We ran PBEsol on NaMgBiO4 in I-4 (at 20 GPa) (remark: without LO-TO splitting) and found that its highest zone-center phonon is 648 cm⁻¹. When MnP-type ZrTe in Pnma, No. 62 is calculated with PBEsol (remark: without LO-TO splitting), the highest zone-center phonon is 213 cm⁻¹.